clean (0001) surface of ruthenium, surface Ru atom (bonded to 9 Ru, and to O and C of the adsorbate; level with the adsorbate-free surface's top heavy atom; one of 2 alike) beside intact adsorbed Co(CO)3(NO), coverage = 0.99/nm2 by r2SCAN ΔSCF on r2SCAN+rVV10 geometries (remark: its lab check passed, but had no case like this; partly dissociated, with a bond stretched by over 18%) => Ru 3d5/2 BE (vs. EF, one-point calibration to experiment) 279.80 eV, Ru 3d5/2 binding energy shift relative to the substrate peak -0.20 eV, initial-state Ru 3d5/2 chemical shift referenced to the substrate signal -0.15 eV, Ru 3d5/2 XPS shift due to final-state effects, measured from the substrate's own peak -0.05 eV